DFT results

At the LDA level, Y3PtAl3Ge2 (P-62m) (remark: doubtful: it includes the strain energy of another functional's geometry) shows a formation enthalpy of -0.98 eV/atom.